Simulation summary

Crystal	Symmetry	Case	Functional	Surface energy [J m-2]
monoclinic Ti₂TaMo₆	No. 12	(0 1 0) facet, 13.2 Å slab	r2SCAN	2.88